Within B2GP-PLYP-D3(BJ)//ωB97X-D3(BJ), the gas-phase ion-pair formation e⁻ + AsMe2Ph → AsMePh⁺ + CH3⁻ + e⁻ (remark: not checked against measurements) is found to have a 0 K thermochemical limit for the reaction of 9.78 eV.
Within B2GP-PLYP-D3(BJ)//ωB97X-D3(BJ), the gas-phase dissociative electron attachment e⁻ + ZnH(OEt) → ZnH⁻ + OEt (remark: not checked against measurements; a structure keeps a stray imaginary mode) is found to have a 0 K thermochemical limit for the reaction of 3.03 eV.